First-principles data

| Formula | Symmetry | Functional | Remark | Formation energy from the elements [eV per atom] |
|---|---|---|---|---|
| Zn2SSe | P-4m2 | DFT (PBE) | - | -0.76 |
| Zn4SSe3 | Cc | MACE-MPA-0+D3(BJ) (machine-learned potential) | - | -0.73 |
| EuY2Se4 | Pnma | PBE+U | - | -2.23 |
| In2GaAlS6 | R3 | DFT (PBE) | doubtful: it includes the strain energy of another functional's geometry | -0.61 |